Hg5MgS5Se (Cm, No. 8) by PBEsol -> Hill-averaged shear modulus GH 15.39 GPa, Hill-averaged Young's modulus 42.39 GPa, ω_max(Γ) of the simulation cell 331.9 cm-1, νH 0.377, longitudinal wave velocity of the polycrystalline aggregate 3.368 km/s, polycrystalline shear wave velocity 1.494 km/s
HfCu2Se3 (P2_1/m, No. 11) by PBEsol -> Hill-averaged shear modulus GH 24.99 GPa, Hill-averaged Young's modulus 62.87 GPa, νH 0.258, longitudinal wave velocity of the polycrystalline aggregate 3.216 km/s, polycrystalline shear wave velocity 1.837 km/s
Au2Rb3CsHCl (Pm, No. 6) by PET-OMat-S (machine-learned potential) -> Hill-averaged shear modulus GH 5.43 GPa, Hill-averaged Young's modulus 13.78 GPa, ω_max(Γ) of the simulation cell 461.9 cm-1, formation energy referenced to the P2/m phases of Cs4Au2HCl and Rb4Au2HCl 0.961 meV atom⁻¹, νH 0.268, longitudinal wave velocity of the polycrystalline aggregate 2.019 km/s
Ni6ZrSi4 (P-6m2, No. 187) by PET-OMat-S (machine-learned potential) -> Hill-averaged shear modulus GH 77.90 GPa, Hill-averaged Young's modulus 204.7 GPa, C11 273.4 GPa, C12 139.2 GPa, C13 135.6 GPa, C33 281.9 GPa
GaLaTe2 (Pmc2_1, No. 26) by PET-OMat-S (machine-learned potential) -> Hill-averaged shear modulus GH 28.65 GPa, Hill-averaged Young's modulus 71.23 GPa, ω_max(Γ) of the simulation cell 177.6 cm-1, νH 0.243, longitudinal wave velocity of the polycrystalline aggregate 3.618 km/s, polycrystalline shear wave velocity 2.108 km/s
YSc2Al3N6 (P3m1) by PBEsol -> Hill-averaged shear modulus GH 146.4 GPa, Hill-averaged Young's modulus 358.6 GPa, C11 413.0 GPa, C12 132.5 GPa, C13 91.55 GPa, C33 500.7 GPa
WHfCS (P-6m2, No. 187) by PET-MAD-S 1.6 (machine-learned potential) -> Hill-averaged shear modulus GH 83.38 GPa, Hill-averaged Young's modulus 215.2 GPa, C11 270.7 GPa, C12 140.0 GPa, C13 114.0 GPa, C33 267.2 GPa
Co4Nb3TaSi4 (P-43m, No. 215) by SevenNet-0 (machine-learned potential) -> Hill-averaged shear modulus GH 41.25 GPa, Hill-averaged Young's modulus 115.9 GPa, ω_max(Γ) of the simulation cell 328.6 cm-1, formation energy referenced to the F-43m phases of NbCoSi and TaCoSi -2.456 meV atom⁻¹, νH 0.405, longitudinal wave velocity of the polycrystalline aggregate 5.886 km/s
KH4WNS4 (I-4, No. 82) by rev-vdW-DF2 -> Hill-averaged shear modulus GH 4.40 GPa, Hill-averaged Young's modulus 11.90 GPa, C11 22.71 GPa, C12 5.75 GPa, C13 9.49 GPa
Cd5S2Se2Te (R3m, No. 160) by Stillinger-Weber (force field) -> Hill-averaged shear modulus GH 30.53 GPa, Hill-averaged Young's modulus 76.86 GPa, C11 93.65 GPa, C12 33.26 GPa, C13 30.48 GPa, C33 102.4 GPa
Ga2Ag2PtPd3 (I4mm, No. 107) by SevenNet-l3i5 (machine-learned potential) -> Hill-averaged shear modulus GH 29.74 GPa, Hill-averaged Young's modulus 83.35 GPa, ω_max(Γ) of the simulation cell 213.0 cm-1, formation energy referenced to the P4/mmm phases of Pt2AgGa and Pd2AgGa 3.084 meV atom⁻¹, νH 0.402, longitudinal wave velocity of the polycrystalline aggregate 3.991 km/s
RuV2Ti2 (R-3m, No. 166) by MACE-MPA-0 (machine-learned potential) -> Hill-averaged shear modulus GH 38.57 GPa, Hill-averaged Young's modulus 106.3 GPa, C11 197.4 GPa, C12 94.38 GPa, C13 128.0 GPa, C33 236.5 GPa
Zn4SiGeO8 (F-43m, No. 216) by rigid-ion Morse (force field) -> Hill-averaged shear modulus GH 95.95 GPa, Hill-averaged Young's modulus 246.1 GPa, ω_max(Γ) of the simulation cell 909.8 cm-1, formation energy referenced to the Fd-3m phases of Zn2GeO4 and Zn2SiO4 5.036 meV atom⁻¹, νH 0.282, longitudinal wave velocity of the polycrystalline aggregate 7.277 km/s
MgIrCu2 (P4/mmm, No. 123) by PET-OMAD-S (machine-learned potential) -> Hill-averaged shear modulus GH 63.98 GPa, Hill-averaged Young's modulus 168.2 GPa, C11 194.7 GPa, C12 122.7 GPa, C13 130.9 GPa, C33 200.2 GPa
AlGa3As2Sb2 (P3m1, No. 156) by optPBE-vdW -> Hill-averaged shear modulus GH 30.92 GPa, Hill-averaged Young's modulus 77.13 GPa, C11 95.47 GPa, C12 34.38 GPa, C13 20.86 GPa, C33 114.5 GPa
TaKO3 (Cmmm, No. 65) by PBEsol -> Hill-averaged shear modulus GH 64.02 GPa, Hill-averaged Young's modulus 167.1 GPa, νH 0.305, longitudinal wave velocity of the polycrystalline aggregate 5.836 km/s, polycrystalline shear wave velocity 3.094 km/s [experimental value: TaKO3 (Pm-3m): shear modulus 124 GPa, Young's modulus 316 GPa, Poisson's ratio 0.27]